Simulation summary

| Compound | Space group | System | Theory | Mean density of states in a window of roughly ±0.4 eV centred on E<sub>F</sub> [states/eV per atom] |
|---|---|---|---|---|
| NbC | I4/mmm | P substituting for C, under +1.6% of biaxial strain in the (001) plane, 1 in 16 | LAK | 0.324 |